* PdAu2Cu2Zn2, (001) film, about 12 Å thick (on the ordered crystal's own axes), with Cd for the outermost Au: HSE06 (remark: doubtful) density of electronic states g(E) within roughly 0.2 eV on either side of the Fermi level 0.321 states/eV per atom
* Zn5CuHf6 (001) in Immm, thickness t = 6.9 Å: r2SCAN density of electronic states g(E) within roughly 0.2 eV on either side of the Fermi level 0.956 states/eV per atom
* Ag4PdCa5 (101) in P4/mmm, thickness t = 10.6 Å: optB88-vdW density of electronic states g(E) within roughly 0.2 eV on either side of the Fermi level 0.567 states/eV per atom
* Al3Co2RhHf3 (10-10) in P-62m, thickness t = 11.9 Å: PBEsol density of electronic states g(E) within roughly 0.2 eV on either side of the Fermi level 0.743 states/eV per atom
* Ta5Pt in C2/m, (110) surface, 6.3 Å film: r2SCAN density of electronic states g(E) within roughly 0.2 eV on either side of the Fermi level 0.809 states/eV per atom
* Co2YBGe in I4mm: r2SCAN density of electronic states g(E) within roughly 0.2 eV on either side of the Fermi level 0.452 states/eV per atom
* InPd4Sc2Y (10-10) in R-3m, thickness t = 4.0 Å: HSE06 density of electronic states g(E) within roughly 0.2 eV on either side of the Fermi level 0.508 states/eV per atom
* Cu2SnTe3 in Imm2: LDA density of electronic states g(E) within roughly 0.2 eV on either side of the Fermi level 0.152 states/eV per atom
* PtFe8 in I4/mmm: r2SCAN density of electronic states g(E) within roughly 0.2 eV on either side of the Fermi level 0.431 states/eV per atom, electron spin polarization in an energy window around E_F -49.00 %, largest on-site spin moment 2.789 μB
* In4AgRh5 in P4/mmm: optB88-vdW density of electronic states g(E) within roughly 0.2 eV on either side of the Fermi level 0.372 states/eV per atom
* Al2CuPd (110) in Fm-3m, thickness t = 12.7 Å: LDA density of electronic states g(E) within roughly 0.2 eV on either side of the Fermi level 0.294 states/eV per atom
* RuIrCo4 in Amm2, (010) surface, 6.5 Å film: LDA density of electronic states g(E) within roughly 0.2 eV on either side of the Fermi level 1.481 states/eV per atom, electron spin polarization in an energy window around E_F -31.29 %, largest on-site spin moment 1.791 μB
* CuZrSi2 (100) in P4/nmm, thickness t = 7.4 Å: r2SCAN (remark: doubtful) density of electronic states g(E) within roughly 0.2 eV on either side of the Fermi level 0.506 states/eV per atom
* SrPtCuAs2 in P4/nmm, (100) surface, 6.5 Å film: r2SCAN density of electronic states g(E) within roughly 0.2 eV on either side of the Fermi level 0.549 states/eV per atom
* NbTa6, slab model of the (100) surface, ≈10-Å-thick layer, film plane {210} in the underlying cubic frame: mBEEF density of electronic states g(E) within roughly 0.2 eV on either side of the Fermi level 1.244 states/eV per atom
* RuZr4 (110) in I4/m, thickness t = 11.0 Å: optB88-vdW density of electronic states g(E) within roughly 0.2 eV on either side of the Fermi level 1.049 states/eV per atom
* Al2NiSr (11-20) in R-3m, thickness t = 6.3 Å: PBEsol (remark: doubtful) density of electronic states g(E) within roughly 0.2 eV on either side of the Fermi level 0.877 states/eV per atom
* NiCo (100) in Pnma, thickness t = 8.5 Å: AM05 density of electronic states g(E) within roughly 0.2 eV on either side of the Fermi level 1.277 states/eV per atom, electron spin polarization in an energy window around E_F -74.49 %, largest on-site spin moment 1.869 μB
* Pt2YBa (110) in P4/mmm, thickness t = 10.1 Å: LDA (remark: doubtful) density of electronic states g(E) within roughly 0.2 eV on either side of the Fermi level 0.501 states/eV per atom
* SnPd4 in Fdd2: PBEsol density of electronic states g(E) within roughly 0.2 eV on either side of the Fermi level 0.543 states/eV per atom
* HfCo6Zn5 in Cmmm, (010) surface, 12.2 Å film: PBEsol density of electronic states g(E) within roughly 0.2 eV on either side of the Fermi level 1.319 states/eV per atom
* RuY3Ba (10-10) in P63/mmc, thickness t = 20.2 Å: HISS density of electronic states g(E) within roughly 0.2 eV on either side of the Fermi level 0.922 states/eV per atom
* Ru3Ir2Co in P-3m1, (10-10) surface, 6.9 Å film: LDA density of electronic states g(E) within roughly 0.2 eV on either side of the Fermi level 1.426 states/eV per atom, electron spin polarization in an energy window around E_F -1.59 %, largest on-site spin moment 1.295 μB
* SrAg2GaGe in I4mm, (100) surface, 4.5 Å film: PBEsol+D3(BJ) density of electronic states g(E) within roughly 0.2 eV on either side of the Fermi level 0.489 states/eV per atom